Simulation summary

Formula & Case & Theory & Remark & Result \\
\hline
aqueous Ge–H oxidation of GeF$_3$-H with HO$_2$⁻ as the oxidizing agent & reactants plus 3 explicit H2O, etchant conc. 1 M, multistep oxidative route & ωB97M-V/SMD//B3LYP-D4 & this method missed its lab check & electronic energy of the fourth transition state relative to the separated reactants (2 H transfers) -79.1 kJ/mol; electronic energy of the fourth intermediate relative to the separated reactants (adduct) -83.7 kJ/mol; electronic energy of the product complex relative to the separated reactants -531.6 kJ/mol \\
H$_3$PO$_4$-promoted Si–N hydrolysis of the silicon nitride model cluster SiF$_3$-NHSiH$_3$ in water & with 3 extra explicit water molecules and 1 M etchant, via an associative route & ωB97M-V/SMD//B3LYP-D4 & this method missed its lab check & electronic energy of the fourth transition state relative to the separated reactants (H transfer) -99.9 kJ/mol; electronic energy of the fourth intermediate relative to the separated reactants (adduct) -105.1 kJ/mol; electronic energy of the fifth transition state relative to the separated reactants (Si-O breaks) -66.3 kJ/mol; electronic energy of the fifth intermediate relative to the separated reactants (adduct) -84.3 kJ/mol; electronic energy of the product complex relative to the separated reactants -80.4 kJ/mol \\